| Formula | Symmetry | Case | Theory | Density of states within about 0.2 eV of the Fermi level [states/eV per atom] |
|---|---|---|---|---|
| Al2Nb3 | P4/mbm, No. 127 | at 20 gigapascals | HSE06 | 0.258 |